Calculated properties

When a Ca2 P1 Sb3 Si2(021) slab (C2) is calculated with r²SCAN, the surface energy σ is 0.6 J m-2.
We ran r²SCAN on Bi3 La4 Te1 (I4/mmm) and found that its compression modulus is 53 GPa.
We ran harmonic phonons in HSE06 (as a correction to r²SCAN's) on La2W2O9 (P-1) and found that its HSE06 mean phonon frequency ⟨ω⟩ is 362 cm^-1, its E_ZPE from HSE06 phonons is 67.3 meV per atom, its lowest phonon frequency at cell-doubling wavevectors (HSE06, negative if imaginary) is 32 cm^-1, its phonon ω_max (HSE06) is 947 cm^-1 and its HSE06-calculated single-axis √⟨u²⟩ of W at T = 0 K is 0.0277 Å.
When Cu4 Fe1 Ge2 S7 (C2) is calculated with r²SCAN, the G-modulus is 36 GPa and the Young's modulus is 94 GPa.
When Ga5 La3 O14 Si1 (P3) is calculated with r²SCANh, the calculated minimum direct band gap is 5.40 eV, the mass density is 5.76 g/cm³ and the decomposition energy (negative if stable) is 1 meV per atom. In the lab, Ga5 La3 O14 Si1 (P321) shows a density of 5.75 g/cm³ (single crystal).
When Sb1 Sc3 Te2 (R-3m) is calculated with r²SCAN, the ΔE_f is -1.3 eV atom⁻¹.
We ran r²SCAN on Tm3Ni2Ga9 (Immm) and found that its compression modulus is 97 GPa.
We ran harmonic phonons in HSE06 (with PBEsol+U's Born charges) on Fe1 Mg1 O4 Si1 (Pnma) and found that its HSE06 mean phonon frequency ⟨ω⟩ is 440 cm^-1, its E_ZPE from HSE06 phonons is 81.8 meV per atom, its lowest phonon frequency at cell-doubling wavevectors (HSE06, negative if imaginary) is 35 cm^-1, its phonon ω_max (HSE06) is 1053 cm^-1, its HSE06-calculated single-axis √⟨u²⟩ of Mg at T = 0 K is 0.0508 Å and its average Mg force constant calculated with the HSE06 hybrid functional is 172 N/m.
When a calcium ferrite-type SrIn2O4(100) slab is calculated with r²SCAN, the surface energy σ is 1.2 J m-2.
When PtIn6Ge2O9 (Fm-3m) is calculated with r²SCAN, the ΔE_f is -1.6 eV atom⁻¹.
We ran Boltzmann equation in the hybrid HSE06+D3 on Bi10 Te3 (R-3m) (remark: relaxed again to a c axis 7% shorter than its try's) and found that its off-diagonal share of the lattice thermal conductivity at 300 K in an HSE06 BTE calculation is 7.23 % and its mode-averaged phonon linewidth normalized by frequency at 300 K with the HSE06 hybrid functional is 1.3 %.
We ran r²SCAN on a Ca1 Cu1 Ga4(112) slab (Cmcm) and found that its surface energy σ is 0.8 J m-2.
When Au1 Ta2 (P42/mnm) is calculated with r²SCAN, the V/N is 18 Å^3/atom.
When inverse trirutile Cr2WO6 (P42/mnm) is calculated with derived from displacements and Berry phases for the dielectric response (r²SCAN+U+rVV10), the lowest polar phonon frequency is 248 cm^-1.
We ran r²SCAN+U on Cu1 Ni9 O10 (P-1) and found that its mass density is 6.80 g/cm³ and its decomposition energy (negative if stable) is 20 meV per atom.
When Ag1 Cd1 In1 Se3 (I-42d) is calculated with r²SCAN+rVV10, the slope of wavenumber versus pressure for the highest mode at the Brillouin zone centre is 4.88 cm⁻¹ per GPa, the Grüneisen constant of the highest-wavenumber vibration at the Brillouin zone centre is 1.18, the dω/dP of the highest Raman-active mode is 5.31 cm⁻¹ per GPa, the lowest Grüneisen coefficient of Brillouin-zone-centre vibrations with frequencies exceeding 50 cm⁻¹ is -1.71, the hydrostatic bulk modulus is 54 GPa and the highest Γ-point phonon frequency without LO–TO splitting is 223 cm^-1.
We ran r²SCAN+rVV10 with independent particles and HSE06's gap, at long wavelengths on Al2SiTe (I-42d) and found that its independent-particle birefringence Δn in the long-wavelength limit is 0.020 and its n(0) (IPA) is 3.07.
We ran r²SCAN, for the best-conducting or the mean polarisation on Co2 Si1 Zn1 (P4/mmm) (remark: above a zero of ε1 at 0.81 eV that is too damped to count) and found that its first plasmon energy E_p (best-conducting or mean polarisation) is 20.74 eV.
When MnFeGa2 (P4/mmm) (double counting: fixed, kelvin: 600) is calculated with r²SCAN+DMFT at 600 K with a fixed double counting, the spectral weight on magnetic ions normalised to the total at the poorer edge of the DMFT energy gap, assigned 0 if there is no gap or a broad band sets it is 0.00 %.
When Cs2 F6 In1 Na1 (Fm-3m) is calculated with r²SCAN, the ΔE_f is -3.0 eV atom⁻¹.
When Na4Hf5O12 (P-3m1) is calculated with HSE, the calculated bandgap is 3.9 eV.
When Cd2SnO4 (Pbam) is calculated with r²SCANh, the total magnetic moment per atom is 0.0 μ_B/atom.
When a Ca1 Cr1 La1 O6 Ti1(11-3) slab (Pc) is calculated with r²SCAN+U, the surface energy σ is 1.4 J m-2.
We ran PBEsol, with the gap widened to HSE06's on O2 Se1 Y2 (P-3m1) and found that its ion-clamped dielectric constant (E_g increased to the HSE06 value) is 5.0 and its static dielectric constant with the band gap corrected to the HSE06 value is 14.2.